a 3-layer stack of MoS2 in AbA BcB CaC stacking, sites lettered from the bottom, anions in capitals
functional: HSE06-D3(BJ) on r2SCAN+rVV10 geometries
remark: not checked against measurements
potential step (top vacuum minus bottom vacuum): -101.0 mV
2D sheet polarization normal to the plane (positive toward the top): -0.894 pC/m